When Zn5Cu6Hf in Cmmm, No. 65 is calculated with DFT-r2SCAN, the 400–700 nm absorption cross section per volume of a sphere in water in the small-particle limit is 13 μm²/μm³ and the 700–1350 nm absorption cross section per volume of a sphere in water in the small-particle limit is 4.1 μm²/μm³.

When Ti2Mo2C3 in C2/m is calculated with DFT-r2SCAN, the 400–700 nm absorption cross section per volume of a sphere in water in the small-particle limit is 12 μm²/μm³ and the 700–1350 nm absorption cross section per volume of a sphere in water in the small-particle limit is 4.4 μm²/μm³.

When La2GaSe in Cmcm is calculated with r2SCAN+rVV10, the 400–700 nm absorption cross section per volume of a sphere in water in the small-particle limit is 24 μm²/μm³ and the 700–1350 nm absorption cross section per volume of a sphere in water in the small-particle limit is 9.7 μm²/μm³.

We ran DFT-r2SCAN on Mg3In4Ga in I4/mmm and found that its 400–700 nm absorption cross section per volume of a sphere in water in the small-particle limit is 4.5 μm²/μm³ and its 700–1350 nm absorption cross section per volume of a sphere in water in the small-particle limit is 1.2 μm²/μm³.

We ran DFT-r2SCAN on Ta5ScC4 in C2/m, No. 12 and found that its 400–700 nm absorption cross section per volume of a sphere in water in the small-particle limit is 14 μm²/μm³ and its 700–1350 nm absorption cross section per volume of a sphere in water in the small-particle limit is 4.7 μm²/μm³.

We ran DFT-r2SCAN on Sc2PdIn in P4/mmm and found that its 400–700 nm absorption cross section per volume of a sphere in water in the small-particle limit is 20 μm²/μm³ and its 700–1350 nm absorption cross section per volume of a sphere in water in the small-particle limit is 9.3 μm²/μm³.

We ran DFT-r2SCAN on Zr2ScYP4 in P2/m, No. 10 and found that its 400–700 nm absorption cross section per volume of a sphere in water in the small-particle limit is 14 μm²/μm³ and its 700–1350 nm absorption cross section per volume of a sphere in water in the small-particle limit is 13 μm²/μm³.

When SnRhTi in P-62m, No. 189 is calculated with DFT-r2SCAN, the 400–700 nm absorption cross section per volume of a sphere in water in the small-particle limit is 10 μm²/μm³ and the 700–1350 nm absorption cross section per volume of a sphere in water in the small-particle limit is 3.0 μm²/μm³.

When Zn3PtBa in Cmcm, No. 63 is calculated with DFT-r2SCAN, the 400–700 nm absorption cross section per volume of a sphere in water in the small-particle limit is 29 μm²/μm³ and the 700–1350 nm absorption cross section per volume of a sphere in water in the small-particle limit is 5.5 μm²/μm³.

When Au3La4Sb8 in P-4m2, No. 115 is calculated with r2SCAN+rVV10, the 400–700 nm absorption cross section per volume of a sphere in water in the small-particle limit is 14 μm²/μm³ and the 700–1350 nm absorption cross section per volume of a sphere in water in the small-particle limit is 7.2 μm²/μm³.

We ran r2SCAN+rVV10 on Sc4GeTe4 in C2/m, No. 12 and found that its 400–700 nm absorption cross section per volume of a sphere in water in the small-particle limit is 14 μm²/μm³ and its 700–1350 nm absorption cross section per volume of a sphere in water in the small-particle limit is 3.0 μm²/μm³.

We ran DFT-r2SCAN on AgTi4N2 in Cmcm, No. 63 and found that its 400–700 nm absorption cross section per volume of a sphere in water in the small-particle limit is 16 μm²/μm³ and its 700–1350 nm absorption cross section per volume of a sphere in water in the small-particle limit is 5.0 μm²/μm³.

When Sc4AsSe4 in I4/m, No. 87 is calculated with DFT-r2SCAN, the 400–700 nm absorption cross section per volume of a sphere in water in the small-particle limit is 13 μm²/μm³ and the 700–1350 nm absorption cross section per volume of a sphere in water in the small-particle limit is 4.8 μm²/μm³.

We ran r2SCAN+rVV10 on Pd5BiSe2 in I4/mmm and found that its 400–700 nm absorption cross section per volume of a sphere in water in the small-particle limit is 17 μm²/μm³ and its 700–1350 nm absorption cross section per volume of a sphere in water in the small-particle limit is 6.5 μm²/μm³.

When InZn2Sr2 in C2/c, No. 15 is calculated with DFT-r2SCAN, the 400–700 nm absorption cross section per volume of a sphere in water in the small-particle limit is 28 μm²/μm³ and the 700–1350 nm absorption cross section per volume of a sphere in water in the small-particle limit is 4.4 μm²/μm³.

We ran DFT-r2SCAN on NbRh4Ga3 in Pmma and found that its 400–700 nm absorption cross section per volume of a sphere in water in the small-particle limit is 11 μm²/μm³ and its 700–1350 nm absorption cross section per volume of a sphere in water in the small-particle limit is 5.1 μm²/μm³.